{"compound": "Cs3NbSe4", "space_group": "Pnma, no. 62", "method": "r2SCAN+rVV10", "Cs-projected ⟨ωph⟩ [cm^-1]": 56, "Nb-projected ⟨ωph⟩ [cm^-1]": 225, "Se-projected ⟨ωph⟩ [cm^-1]": 119}